TaCl5 adsorbed on bare θ-TaN(0001), ending in Ta, coverage 1.12 per nm², intact / r²SCAN+rVV10 (remark: partly dissociated, with a bond stretched by over 18%; the surface is metastable, as it has a lower form; at best metastable, as a reacted form is lower in r2SCAN+rVV10) / shortest bond from adsorbate Ta to surface Ta 2.74 Å / shortest bond from adsorbate Cl to surface Ta 2.55 Å / largest change in Ta-Cl bond length on adsorption 0.520 Å
cobalt in Fm-3m, Mn_Co-C_i pair, 108-site supercell, 1.95 Å separation, 4 shared host neighbours, C coordinated by 5 Co, antiparallel moments / PBEsol on rescaled r²SCAN geometries (remark: not checked against measurements) / binding energy (positive if they attract) 0.135 eV
monoclinic (P21/c) ZrO2 supercell with 12.5 Al atoms per 100 cation sites and 3.12 compensating vacancies per 100 O sites, with the dopants filling consecutive cation planes stacked along [001] of the polar phase, Zr28Al4O62 supercell, cell shape and volume relaxed to zero stress / r2SCAN (remark: the monoclinic phase is strongly distorted) / mean static permittivity (at fixed strain) 19.3 / lowest principal static permittivity (at fixed strain) 16.5 / middle principal static permittivity (at fixed strain) 19.1 / highest principal static permittivity (at fixed strain) 22.3
non-crystalline In-Zn oxide of metal composition In:Zn = 1:5, nearest metal to an H on metal at an O vacancy holding two H (charge +2) / LAK ΔSCF on r²SCAN geometries (remark: not checked against measurements; a learned potential made the glass; some sites include a lasting rearrangement of the glass) / scatter (1σ) of the core-level Zn 2p binding-energy shift (over 5 sites where that is Zn) 0.11 eV
Si2N2O, recoiling Si atom, sinoite structure, axes c < b < a, bonded to 3 N and 1 O, 200-atom cell at 0 K, kicked along [0.15 0.22 -1], 48° from pointing at a bonded neighbour, on a line that passes 0.8 Å from the N atom 3.1 Å ahead, one trajectory after a recoil of 61.6 eV / RPBE on r²SCAN geometries (remark: not checked against measurements) / energy stored in the relaxed damage 6.21 eV
antipolar orthorhombic (Pbca) HfO2 with Ti on 12.5% of the cation sites, clamped to the polar phase's (001) plane at -2% biaxial strain, in its own lowest orientation, one quasi-random Hf28Ti4O64 cell / r²SCAN+rVV10 (remark: not checked against measurements) / shortest edge of the pseudocubic cell 4.878 Å / middle edge of the pseudocubic cell 5.108 Å / longest edge of the pseudocubic cell 5.190 Å
Co substituting for Ti at the coincidence interface of C54 TiSi2(001) with Ti-terminated TiN(111), one solute per 1.38 nm² of interface, 7:19 surface-cell match, rotation angle 4.2°, TiN under -3.1% and -3.6% in-plane strain, a shortest, c longest / PBEsol (remark: not checked against measurements; an idealized interface, with no sites tried inside the TiN; the host has moments that may be an artifact; the interface was relaxed in a higher electronic state) / segregation energy from a substitutional site in bulk TiSi2 (negative if bound) (most stable site) -1.67 eV
boron arsenide in F-43m, under (001)[100] shear, all other stress components relaxed / r2SCAN / distance between the B-As neighbours that the load stretches most (at 0% shear strain) 2.072 Å / distance between the B-As neighbours that the load stretches most (at 1.4% shear strain) 2.079 Å / distance between the B-As neighbours that the load stretches most (at 3.5% shear strain) 2.090 Å / distance between the B-As neighbours that the load stretches most (at 7% shear strain) 2.109 Å / distance between the B-As neighbours that the load stretches most (at 10.5% shear strain) 2.130 Å / distance between the B-As neighbours that the load stretches most (at 14% shear strain) 2.153 Å
gaseous SiF3(NH3), name: amminetrifluorosilicon / G0W0@ωB97X-D3(BJ)//ωB97X-D3(BJ) (remark: not checked against measurements) / binding energy of occupied level 13 (counted from the highest, with levels of like energy grouped) 19.2 eV / binding energy of occupied level 14 (counted from the highest, with levels of like energy grouped) 29.7 eV / binding energy of occupied level 15 (counted from the highest, with levels of like energy grouped) 36.1 eV / binding energy of occupied level 16 (counted from the highest, with levels of like energy grouped) 37.0 eV
the aqueous cleavage of the Ga-N bond of Ga(OH)2(H2O)-NHGa(OH)2(H2O) (a cluster model of GaN) by HF2⁻, 3 further explicit waters, etchant at 1 mol/L, a path on which the metal first binds the new group / LC-ωPBE-D3(BJ)/SMD//B3LYP-D4 (remark: this method missed its lab check; includes the metal's uptake of water; the metal may hold too few waters; forms with a further bridge, which can be much lower, were left out) / Gibbs energy of the product complex relative to the separated reactants (25 °C) -42.6 kJ/mol
hydrogen-passivated Ge(100)-2×1 surface with one hydrogen atom on each dimer atom, etch step (*Ge)2(*GeH)Ge(OH) + HF(g) → (*Ge)2GeF(OH) + *GeH2 (HF breaking the Ge-Ge dimer bond), 1.28 nm² supercell / r²SCAN+rVV10 (remark: this method missed its lab check on barriers) / activation barrier (from the adsorbed state) 1.53 eV / transition-state energy (relative to the separated reactants) 0.86 eV / reverse barrier 1.51 eV
(0001)-oriented β-Si3N4 with 6.0 NH2 and 6.0 NH surface species per nm², band of the N-H stretch of hydrogen-bonded NH bonded to two Si (one mode per cell) at the reacting site after the step N-H* + Si(nPr)(OMe)3 → N-Si(nPr)(OMe)2* + MeOH, 1.5 nm² supercell / rev-vdW-DF2 (remark: the product may have lower forms) / mean length of the stretching bonds 1.038 Å
aqueous conversion of [Fe(C3H2O4)3]³⁻ (octahedral, sextet, ligand bound by 6 carboxyl O) to [Fe(C3H2O4)3(H2O)]³⁻ (octahedral, sextet, ligand bound by 5 carboxyl O), balanced by liquid water; ligand, in any protonation state: malonate / PBE0-D3(BJ)/SMD//B3LYP-D4 with no outer waters (remark: not checked against measurements) / standard Gibbs energy change at 25 °C 29.5 kJ/mol
gaseous AlH(SiH3), name: hydrido(silyl)aluminium / G0W0@ωB97X-D3(BJ)//ωB97X-D3(BJ) (remark: not checked against measurements) / binding energy of occupied level 7 (counted from the highest, with levels of like energy grouped) 17.8 eV
H_i defect in amorphous Ga-Zn oxide, cation ratio Ga:Zn = 2:1, structure 7, 168 atoms per cell / r²SCAN + transition-state theory (remark: a learned potential made the glass; the activation energy is too high, to judge by measurements) / log10 of the defect's diffusivity in cm²/s (at 100 °C, Fermi level at the conduction band minimum, with trapping at charge -1) -15.2 / log10 of the defect's diffusivity in cm²/s (at 200 °C, Fermi level at the conduction band minimum, with trapping at charge -1) -12.6 / log10 of the defect's diffusivity in cm²/s (at 300 °C, Fermi level at the conduction band minimum, with trapping at charge -1) -10.9
amorphous hydrogenated silicon with 10 at.% hydrogen content (simulated as H12Si108), reaction Si-H + H2S → Si-SH + H2 of one molecule with one Si-H bond, at one 1.49 Å bond picked for a low transition state, with the attacked Si bonded to 1 H and 3 Si, and the leaving H to 1 Si, with the molecule beside it, before it reacts / r²SCAN+rVV10 (remark: a learned potential made the glass) / Bader charge of the attacked Si 0.67 e / Bader charge of the leaving H -0.62 e / Bader charge of the molecule's S 0.02 e / Bader charge of the transferred H -0.01 e